First-principles data

At the r2SCAN molecular dynamics level, one impact of a neutral 14.3 eV Xe atom on bare Pt(111) surface (target at 0 K, bombarded at 45° to the normal, line of incidence 0.92 and 1.05 Å from two Pt atoms in the top surface plane) (remark: one trajectory, not a mean) shows a kinetic energy of all atoms neither sputtered nor reflected at the end of the run (307 fs) of 2.71 eV, a net potential energy gained by the end of the 307 fs simulation of 3.45 eV and an energy lost to the surrounding solid (modeled as damping) by the end of the simulation at 307 fs of 1.61 eV. At the PW6B95-D3(BJ)//ωB97X-D3(BJ) level, the gas-phase silylation Rh(acac)(cod) + SiH4 → Rh(SiH3)(cod) + Hacac (Hacac: acetylacetone (enol), acac: acetylacetonate, cod: 1,5-cyclooctadiene) (remark: not checked against measurements) shows a molar reaction enthalpy ΔrH at T = 298 K of 137.4 kJ/mol.